Q: What does r²SCAN+rVV10 give for Ba16OTe15 (Im-3m, cubic)?
A: The formation energy is -2.10 eV/atom.

Q: What does DFT-r2SCAN give for TiNiAl (Imma, orthorhombic)?
A: The formation energy is -0.55 eV/atom.

Task: estimate the r²SCAN+rVV10 result for NaZr6Al6C9Sb2 (P-3m1, trigonal).
Answer: formation energy -0.65 eV/atom

Q: What does SCAN give for Mg2SeS (Pmmn, orthorhombic)?
A: The formation energy is -1.51 eV/atom.